Crystal  Space group  Theory  Volume-normalised absorption cross-section of a small spherical particle in water over 400–700 nm [μm²/μm³]  Volume-normalised absorption cross-section of a small spherical particle in water over 700–1350 nm [μm²/μm³]
NbNi$_{2}$TeSe  Pnma  r²SCAN+rVV10  13  3.9